DFT results

rutile SnO2 (P4_2/mnm, tetragonal), point defect Hg_Sn, charge -1, spin 1/2, about C2h symmetry, nucleus: O with 2 Sn at 2.03 Å and 1 Hg at 2.18 Å, 2.18 Å from the atom with the most spin, mean of 2 alike / HSE06 / ¹⁷O A_iso -54.5 MHz / electron–nuclear dipolar coupling constant T for ¹⁷O (A∥ = A_iso + 2T) -29.0 MHz / eQV_zz/h at the ¹⁷O nucleus 7.97 MHz / electric field gradient asymmetry parameter 0.23 / atomic spin population (Voronoi partitioning) 0.174 electrons / s-projected spin magnetization within the atom's PAW sphere 0.008 electrons
CO adsorbed on bare Ni(100), coverage 1.04 per nm², intact / vdW-DF2 (remark: the same calculation in r2SCAN+rVV10 missed its lab check) / ΔE_ads (negative means binding) -1.16 eV
Nb diffusion in bulk hcp Ru / RPBE (remark: the same calculation in r2SCAN missed its lab check) / total activation energy for diffusion 4.72 eV
amorphous indium gallium oxide with an atomic In:Ga ratio of 1:5, Ga atom (with a share of the trapped electrons; neighbours O at 1.89, 1.91 and 1.94 Å; nearest metal Ga at 2.41 Å; 4.45 Å from the defect) at interstitial H (charge -1; as a hydroxyl; nearest metals Ga at 2.3 Å, Ga at 2.5 Å, Ga at 2.6 Å, Ga at 2.7 Å and Ga at 2.7 Å) / r2SCAN ΔSCF (remark: not checked against measurements; a learned potential made the glass; metals trap two of the electrons, and in HSE06 such forms are almost never as stable as charge +1; includes a lasting rearrangement of the glass; without the cell's charged background, about 0.2 eV higher per unit of positive charge) / Ga 2p core-level binding energy shift relative to the Ga average in the defect-free film -0.61 eV
tetragonal BaTiO3, point defect Ir_Ti / DD-RSH-CAM (remark: the perfect host is probably unstable at 0 K; spin-orbit coupling matters here, and is left out; less sure for a partly filled d or f shell; a charge may not be stable) / (0/+) defect level above the top of the valence band 2.09 eV / (0/+) defect level below the bottom of the conduction band 2.23 eV / (-/0) defect level above the top of the valence band 2.10 eV / (-/0) defect level below the bottom of the conduction band 2.22 eV
the reaction Ir(C2H4)2(Cp)* → Ir(C2H4)2* + (Cp)* on Si-terminated IrSi(011) (axes b < a < c) / RPBE//rev-vdW-DF2 (remark: the barrier may be far too high, as the path may not begin at the reactant's lowest pose; DFT didn't follow the whole path; the reactant is unbound in this method, so this means little) / activation energy (E_a) relative to the adsorbed reactant state 0.49 eV
single Cr adatom at a square-microfacet (A-type) step on the Ag(111) surface / RPBE / E(step foot) − E(terrace) -0.490 eV
the reaction HfCp2Cl2* + H* → HfCp2Cl* + HCl* on Si-terminated HfSi(210) (axes b < c < a) / harmonic transition-state theory on r2SCAN+rVV10//rev-vdW-DF2 (remark: the same calculation in rev-vdW-DF2 missed its lab check on barriers; freeing the products takes more than this barrier; no saddle, and the path may rise further; a reactant or product has no intact minimum) / log10 of the forward rate constant in s⁻¹ at 200 °C, per site at unit coverages -4.5 / log10 of the forward rate constant in s⁻¹ at 300 °C, per site at unit coverages -1.3 / log10 of the forward rate constant in s⁻¹ at 400 °C, per site at unit coverages 0.9
amorphous gallium zinc oxide with an atomic Ga:Zn ratio of 1:2, Zn atom (bonded to 4 O; 2.54 Å from the defect) at interstitial H (charge -1; as a hydroxyl; nearest metals Zn at 2.2 Å, Zn at 2.4 Å, Zn at 2.4 Å, Zn at 2.5 Å and Zn at 2.6 Å) / HSE06 on r2SCAN geometries (remark: such values missed their lab check; a learned potential made the glass; metals trap two of the electrons, and in HSE06 such forms are almost never as stable as charge +1; includes a lasting rearrangement of the glass) / QCC C_Q for Zn-67 36.6 MHz
the reaction CH2NH* → CHNH* + H* on Al-terminated D023-ZrAl3(110) / rev-vdW-DF2 (remark: this method missed its lab check) / activation energy (E_a) relative to the adsorbed reactant state 0.74 eV / apparent activation barrier, referenced to the gas-phase reactant -1.06 eV
W (Im-3m, cubic), random distribution of Ni on the W sublattice, 12.0 per 100 lattice sites, atoms at rest, averaged over directions / PBEsol + Kubo-Greenwood / residual resistivity ρ_0 62.0 uOhm cm / specific residual resistivity of the defects ρ_0/c 5.2 μΩ cm per % of sites
reaction Si3H8* + Cl* -> SiH3SiH2SiH2* + HCl* on silicon-terminated Mo3Si(110) precovered with 8.9 Cl/nm², 1.35 nm² cell / r2SCAN+rVV10//rev-vdW-DF2 (remark: the same calculation in rev-vdW-DF2 missed its lab check on clean surfaces' barriers; the surface itself rearranges; the layer rearranges into a higher form than its reference, and a lower one may exist; an adsorbed state may be short-lived; the barrier may be too high, as the path starts above the reactants' lowest state) / E_TS − E(separately adsorbed products) 3.36 eV
free-standing HfO2 slab (parent phase: tetragonal P42/nmc, orientation: (001), cation layers: 6), indexed on a 3.6 × 3.6 × 5.2 Å cell, with 2 HF taken up on each face per 25 Å² cell / r2SCAN+rVV10 (remark: not checked against measurements; the bare film is only metastable; it may have no barrier to the lower form; sensitive to the arrangement of H; only metastable) / change in ionization potential relative to the bare film (from the bulk VBM, averaged over both surfaces) -0.40 eV
one O2 molecule on free-standing monolayer 1H-MoS2 with a vacancy of one Mo and three of its S neighbours (cut from the upper face) / rev-vdW-DF2 on r2SCAN+rVV10 geometries (remark: r2SCAN+rVV10 missed its lab check on the few such cases measured; the defect has reconstructed, with an atom moved to another site; the molecule can also react with the sheet) / signed depth of the upper-side physisorption well (negative if bound) -0.153 eV
3C-SiC, point defect Ni_Si, 3C polytype, charge +1, spin 1/2, about C3v symmetry, nucleus: Ni with 4 C at 1.92 to 1.93 Å, part of the defect and with the most spin / HSE06 (remark: transition-metal guests' couplings missed their lab check; much of the isotropic part may be the PAW potential's error; the orbital term is left out, and may be large) / ⁶¹Ni A-tensor principal value (smallest in magnitude) -54.1 MHz / principal component of A(⁶¹Ni) with the second-largest absolute value 72.7 MHz / largest-magnitude principal value of the ⁶¹Ni hyperfine tensor 72.7 MHz / core-polarization component of the isotropic ⁶¹Ni HFCC 59.3 MHz
amorphous ZrO2 with one added Ni atom, charge +2, mean over cells / r²SCAN (remark: a learned potential made the glass) / Bader charge of Ni at the start of migration 1.26 e / M_tot at the migration IS 2 μ_B / distance between Ni and the closest neighboring atom in the initial configuration for migration 1.98 Å / strain energy of the glass in the initial state of migration 1.98 eV